Calculated properties

Calculations on Rh(CH$_2$CHCH$_2$)(CO)$_2$(ads) → Rh(CH$_2$CHCH$_2$)(CO)(ads) + CO(ads) on mixed-terminated (Al/Rh) RhAl(110) with optB88-vdW//rev-vdW-DF2 (remark: the same calculation in rev-vdW-DF2 missed its lab check) yield an E$_a$ from the adsorbed reactant of 0.26 eV and an apparent activation barrier, referenced to the gas-phase reactant of -2.63 eV.

Calculations on HCHO* → HCO* + H* on Al/Ir-terminated IrAl(110) with r²SCAN+rVV10//rev-vdW-DF2 (remark: not checked against measurements) yield a Δ$_r$E for separately adsorbed species of -0.57 eV.

Calculations on the gas-phase dissociative ionization e⁻ + RuMe(CO) → RuMe⁺ + CO + 2 e⁻ with B2GP-PLYP-D3(BJ)//ωB97X-D3(BJ) (remark: not checked against measurements; a ground state's spin is unsure) yield a thermochemical threshold at 0 K of 9.71 eV.

Calculations on ZrO$_2$ (polar orthorhombic Pca2₁) doped with Mg on 3.12% of the cation sublattice and charge-balanced by vacancies on 1.56% of O sites (Zr$_{31}$MgO$_{63}$ SQS (one configuration), (001) film strained biaxially by 0%, collective polarization reversal, o-t-o path) with PBEsol (remark: the same calculation in r2SCAN+rVV10 missed its lab check; real films switch at far lower fields) yield a homogeneous-switching coercive field from the path's steepest slope, forward of 8.6 MV/cm and an intrinsic coercive field from max. dE/dP along the path, backward switching of 7.0 MV/cm.

With binary-encounter-Bethe (BEB) theory on Hartree-Fock orbitals with an ωB97M-V threshold, we obtain for gaseous Ru(EtCp)Me (name: (ethylcyclopentadienyl)(methyl)ruthenium) (remark: not checked against measurements; Hartree-Fock's electronic state may differ from DFT's) a σ$_{ion}$ (total, electron impact, 8 eV) of 0.252 Å², a σ$_{ion}$ (total, electron impact, 10 eV) of 0.869 Å², a σ$_{ion}$ (total, electron impact, 12 eV) of 2.19 Å², a σ$_{ion}$ (total, electron impact, 15 eV) of 4.69 Å², a σ$_{ion}$ (total, electron impact, 20 eV) of 9.96 Å² and a σ$_{ion}$ (total, electron impact, 30 eV) of 17.6 Å².

With ωB97X-D3(BJ), we obtain for gaseous Al(OSiH2OSiH2OCH(CH3)2)(CH3)2 a μ of 4.72 D.

Calculations on an Si2N• center near the Si$_2$N$_2$O/Si(001) interface (z = 4.6 Å into amorphous Si$_2$N$_2$O, with z = 0 at interface 1) with HSE06 (remark: one site in one model) yield a net spin polarization N↑ − N↓ in charge state 0 of 1 μ_B, a closest-neighbor bond length of the N atom, to Si, charge state 0 of 1.74 Å, an atomic charge of N in the intrinsic atomic orbital basis, charge state 0 of -0.78 e and a maximum Hirshfeld spin moment on a single atom (N), charge state 0 of 0.73 μ_B.

With r2SCAN, we obtain for HfO$_2$ with the monoclinic P21/c structure and 6.25% cationic substitution by Ce (in-plane lattice fixed to the polar phase's (001) plane at -2% biaxial strain, most stable orientation of this phase, one Hf$_{30}$Ce$_2$O$_{64}$ special quasirandom structure) (remark: not checked against measurements) a direction-averaged clamped-strain static permittivity of 17.8, a static permittivity normal to the film at fixed strain, with its long axis along the film's normal and its twofold axis in the film's plane of 15.5, a mean electronic dielectric constant of 4.71, a minimum principal value of the static relative permittivity tensor at fixed strain of 15.1, an intermediate principal value of the clamped static dielectric tensor of 18.7 and a largest principal static dielectric constant at fixed strain of 19.6.

Calculations on B on Si's site next to F on C's site in 4H-SiC in P63mc (in its lowest form at each charge) with HSE06 (remark: not checked against measurements) yield a lowest eigenvalue of the elastic dipole tensor in charge state 0 (positive for lattice expansion) of -19.2 eV, a middle principal value of the elastic dipole tensor P$_{ij}$ at q = 0 (positive = expands the crystal) of 5.4 eV and a largest eigenvalue of the defect force-dipole tensor at charge 0 (positive when the defect expands the lattice) of 7.5 eV.

Calculations on the reaction N-H* + HfCp(NMe2)3 → N-Hf(C5H5)(NMe2)2* + HNMe2 (HfCp(NMe2)3 = (cyclopentadienyl)tris(dimethylamido)hafnium) at a full inhibitor layer of benzenethiol (bound by PhSH + NH2* → C6H5S* + NH3; 3.4 per nm²) on non-crystalline Si$_3$N$_4$ with 4.3 surface NH$_2$ and 4.3 surface NH per square nanometer (lateral cell area 1.16 nm², under 10 Pa of gas) with transition-state theory on r²SCAN+rVV10 (remark: not checked against measurements; from a constrained structure, not a true saddle; its edge-sharing tetrahedra may be unusually reactive; one patch of a glass that a learned potential made; the slab has a lower form; with estimated vibrations) yield a base-10 logarithm of the Arrhenius A factor for reaction from the adsorbed precursor state in s⁻¹ at 250 °C of 11.0 and a log10 of the first-order rate constant for reaction of the adsorbed species, in s⁻¹, at 250 °C of -56.9.

Calculations on Zn-doped m-Hf$_{0.5}$Zr$_{0.5}$O$_2$ (P21/c), 3.12 cat% Zn, with 1.56% compensating O vacancies (fully relaxed Zr$_{16}$Hf$_{15}$ZnO$_{63}$ supercell, one special quasi-random structure) with PBEsol (remark: not checked against measurements) yield a mean electronic dielectric constant of 5.09.

With r2SCAN, we obtain for an In atom (bonded to 6 O; 3.65 Å from the defect) at interstitial H (charge +1; as a hydroxyl; nearest metals Zn at 2.6 Å, Zn at 2.6 Å, Zn at 2.7 Å, In at 2.9 Å and Ga at 3.1 Å) in amorphous InGaZnO4 (cooled at 270 K/ps) (remark: not checked against measurements; a learned potential made the glass; without the cell's charged background, about 0.2 eV higher per unit of positive charge; with the core hole its sign may differ) an initial-state In 1s core-level binding energy shift relative to the In average in the defect-free film of 0.08 eV and a change in the atom's initial-state In 1s binding energy on introducing the defect of -0.05 eV.

With HSE06 ΔSCF on r²SCAN+rVV10 geometries, we obtain for a surface Hf atom (bonded to 6 O, and to C of the adsorbate; 1.6 Å below the adsorbate-free surface's top heavy atom) beside intact adsorbed AlEt3 on hydroxylated monoclinic HfO$_2$ ($\bar{1}$11) facet with 2.3 terminal OH and 2.3 μ-OH groups per nm² (coverage 0.76 × 10¹⁴ cm⁻²) (remark: its lab check passed, but had no case like this; a bond of the surface opens; less sure for a transition metal in a compound) a hafnium 4f7/2 core-electron binding energy shift (ΔCEBE) from the same level in the substrate of 0.05 eV.

With PBEsol on r²SCAN geometries, we obtain for an extra Na atom in amorphous Nb2O5 (charge +1, Fermi level at mid-gap, mean over cells' lowest sites) (remark: not checked against measurements; a learned potential made the glass) a dissolution energy relative to bulk Na of -3.20 eV and an insertion energy relative to an isolated Na atom of -4.35 eV.

With HSE06-D3(BJ)//r²SCAN+rVV10, we obtain for the etch step F2(g) → F (on 1 Al) + F (on 1 N) (F2 breaking its F-F bond) on clean (10$\bar{1}$0) facet of AlN (0.93 nm² slab model) a calculated electronic band gap of the thin slab prior to the step, with surface states included of 3.89 eV, a pre-reaction highest occupied energy level of the slab with respect to vacuum of -6.34 eV, a LUMO level of the slab before the etch step (E$_{vac}$ = 0) of -2.45 eV and a calculated band gap of the thin slab with adsorbed products, including surface states of 3.79 eV.

With transition-state theory on optB88-vdW//r²SCAN+rVV10, we obtain for the reaction [C4H9S]* + AlMe3 → Me* + [C4H9S]AlMe2* (AlMe3 = trimethylaluminium) at a full inhibitor layer of butanethiol (bound by BuSH → C4H9S* + ½ H2; 5.7 per nm²), less one molecule per cell, on bare Ru(0001) slab (lateral cell area 1.57 nm², under 10 Pa of gas) (remark: not checked against measurements; from a constrained structure, not a true saddle; the top may be a constrained point on the way into the layer; with estimated vibrations) a log10 of the first-order rate constant for reaction of the adsorbed species, in s⁻¹, at 250 °C of 8.9.

Calculations on anatase TiO2 with 1 Sc for Ti and 1 P for Ti in 8 formula units (lowest arrangement found, stress-free, space group Cm, the ideal anatase cell's axes a ≤ b, single domain at 0 K and fixed strain) with r²SCAN+rVV10 with PBEsol's Born charges and ε∞ (remark: this method missed its lab check) yield an effective k value along a over ±1 MV/cm of 36.8, a change in a-axis polarization from 0 to 1 MV/cm of 3.17 μC/cm2 and an energy storage density at 1 MV/cm along the a axis of 1.58 J/cm³.

With PBE0-D3(BJ)//ωB97X-D3(BJ), we obtain for the gas-phase DEA channel SbH$_2$(SiH$_3$) + e⁻ → SbH$_2$ + SiH$_3$⁻ (remark: not checked against measurements) a thermochemical threshold at 0 K of 1.13 eV.

Calculations on the gas-phase dissociative electron attachment e⁻ + SiMeCl → SiMe⁻ + Cl with CCSD(T)//ωB97X-D3(BJ) (remark: not checked against measurements) yield a thermochemical threshold at 0 K of 3.66 eV.

With optB88-vdW on rev-vdW-DF2 geometries, we obtain for an ordered monolayer of the carboxylic acid C5H10O2 (R-COOH → RCOO* + ½ H2, R = butyl) on unmodified molybdenum (110) (Γ = 3.58 molecules nm⁻², 1/cell) (remark: not checked against measurements; a carboxylate has bent over, and binds through its carbon too) an energy of reaction per attached molecule starting from the unfunctionalised substrate and the gas (negative if downhill) of -2.77 eV.

Calculations on the Si–O bond-breaking step in the wet etching of SiO$_2$ (modeled by the Si(OSiH$_3$)(OH)$_2$-OSiH$_3$ cluster) by aqueous HF with H$_3$PO$_4$ (extra explicit H2O: 3, etchant: 1 mol/L, preassociated, mechanism: associative) with PBE0-D3(BJ)/SMD//B3LYP-D4 (remark: this method missed its lab check; the change with temperature is unreliable) yield a log10 of the pseudo-first-order Eyring rate constant per bond in s⁻¹ at 80 °C and 1 mol/L preassociated etchant of 1.5 and a log10 of the pseudo-first-order Eyring rate constant per bond in s⁻¹ at 160 °C and 1 mol/L preassociated etchant of 1.5.

Calculations on loss of O⁻ from gaseous SeO⁻ leaving a neutral Se atom with ωB97M-V//ωB97X-D3(BJ) (remark: not checked against measurements) yield a fragmentation energy at 0 K of 4.25 eV.

With transition-state theory on optB88-vdW//r²SCAN+rVV10, we obtain for the reaction [C8H20NSi]* + HfCl4 → Cl* + [C8H20NSi]HfCl3* at a full inhibitor layer of butyl(dimethylamino)dimethylsilane (bound by SiMe2(nBu)(NMe2) → SiC8H20N* + ½ H2; 2.0 per nm²) on bare W(110) (1.48 nm² cell, gas at 10 Pa) (remark: not checked against measurements; from a constrained structure, not a true saddle; with estimated vibrations) a log10 of the first-order rate constant for reaction of the adsorbed species, in s⁻¹, at 250 °C of -0.7.

Calculations on an O atom (bonded to 4 In; 3.64 Å from the defect) at interstitial H (charge +1; as a hydroxyl; nearest metals In at 2.4 Å, In at 2.6 Å, In at 2.8 Å, In at 2.9 Å and In at 3.4 Å) in non-crystalline In–Ga–Zn oxide with [In]:[Ga]:[Zn] = 3:1:2 with r2SCAN (remark: not checked against measurements; a learned potential made the glass; without the cell's charged background, about 0.2 eV higher per unit of positive charge; with the core hole its sign may differ) yield an initial-state O 1s core-level binding energy shift relative to the O average in the defect-free film of 0.00 eV and a change in the atom's initial-state O 1s binding energy on introducing the defect of 0.26 eV.

Calculations on the reaction SiI3N(CH3)2* → N(CH3)2* + SiI3* on Si-terminated tetragonal WSi2(112) with r²SCAN+rVV10//rev-vdW-DF2 (remark: not checked against measurements) yield a Δ$_r$E for separately adsorbed species of -1.27 eV.

Calculations on the step in which adsorbed CH$_3$C(O)NCH$_2$ and adsorbed O react to give adsorbed CH$_3$C(O)NCH and adsorbed OH on Rh(111) with harmonic transition-state theory on RPBE//rev-vdW-DF2 yield a log10 of the forward reaction rate per site in s⁻¹ at unit coverages and 200 °C of -0.9, a log10 of the forward reaction rate per site in s⁻¹ at unit coverages and 300 °C of 1.6, a log10 of the forward reaction rate per site in s⁻¹ at unit coverages and 400 °C of 3.4 and a log10(k$_{rev}$/s⁻¹) at 300 °C, per site at unit coverages of 4.7.

With LAK on r²SCAN geometries, we obtain for an O atom (bonded to 3 In; 3.06 Å from the defect) at an O vacancy holding one H (charge -1; as H on metal; the missing O was bonded to 3 In and 1 Zn; nearest metals Zn at 1.6 Å, In at 2.1 Å, In at 2.2 Å, In at 3.6 Å and In at 3.7 Å) in amorphous In-Ga-Zn oxide (In:Ga:Zn = 4:1:1) (remark: such values missed their lab check; a learned potential made the glass; it may ionize in a larger cell; metals trap two of the electrons, and in HSE06 such forms are almost never as stable as charge +1; includes a lasting rearrangement of the glass) a nuclear quadrupole coupling constant C_Q of ¹⁷O of 4.64 MHz.

Calculations on monoclinic (P21/c) HfO2 with Y on 6.25% of the cation sites, compensating vacancies on 1.56% of the O sites and uncompensated vacancies on 3.12% of the O sites (stress-free, one quasi-random Hf30Y2O61 cell) with r²SCAN+rVV10 yield a mean Z* of Y of 4.03 e, a mean Z* of Hf of 5.02 e and a mean Z* of O of -2.60 e.

Calculations on the complex formed by a Ga substitutional on Si and a N substitutional on O in alpha-quartz SiO$_2$ in #154 (charge 0, spin 1, about C1 symmetry, nucleus: O with 2 Si at 1.59 to 1.62 Å, 2.67 Å from the atom with the most spin) with HSE06 yield a net p-electron spin within the atom's projector augmented-wave sphere of 0.033 electrons.

Calculations on the gas-phase dissociative ionization e⁻ + Zr(NEtMe) → Zr⁺ + NEtMe + 2 e⁻ with CCSD(T)//ωB97X-D3(BJ) (remark: not checked against measurements; a ground state's spin is unsure; an atom's spin-orbit lowering may be too small) yield a thermochemical threshold at 0 K of 10.23 eV.

Calculations on an O atom (bonded to 4 Ga; to 3 Ga without the defect; 3.49 Å from the defect) at an O vacancy holding one H (charge -1; as H on metal; the missing O was bonded to 3 Ga; nearest metals Ga at 1.3 Å, Ga at 1.6 Å, Ga at 2.6 Å, Ga at 3.5 Å and Ga at 3.5 Å) in a-Ga$_2$O$_3$ with r2SCAN (remark: not checked against measurements; a learned potential made the glass; metals trap two of the electrons, and in HSE06 such forms are almost never as stable as charge +1; without the cell's charged background, about 0.2 eV higher per unit of positive charge; with the core hole its sign may differ) yield an initial-state O 1s core-level binding energy shift relative to the O average in the defect-free film of -0.23 eV and a change in the atom's initial-state O 1s binding energy on introducing the defect of -0.48 eV.

With ωB97M-V//ωB97X-D3(BJ), we obtain for gaseous AlMe2F (name: fluorodimethylaluminium) (remark: the ion is at best metastable) an Al 3p weight in the excess-electron MO of the relaxed anion of 43 %, an Al 3s weight in the excess-electron MO of the relaxed anion of 20 %, a H 1s weight in the excess-electron MO of the relaxed anion of 6 %, a C 2p weight in the excess-electron MO of the relaxed anion of 5 %, a C 2s weight in the excess-electron MO of the relaxed anion of 4 % and a portion of the geometry-optimised anion's extra-electron orbital falling outside the shells occupied in the free atoms of 19 %.